{"formula": "β-Si3N4(0001) (NH2: 6.0 nm⁻², NH: 6.0 nm⁻²)", "case": "band of the N-H stretch of hydrogen-bonded NH bonded to two Si (one mode per cell) at the reacting site after the step N-HfCl3* + NH3 → N-HfCl2(NH2)* + HCl (earlier: HfCl4 binds at N-H and loses Cl as HCl), 1.5 nm² supercell", "xc": "PBEsol", "remark": "such values missed their lab check in r2SCAN+rVV10; the product may have lower forms", "harmonic wavenumber [cm-1]": 2835}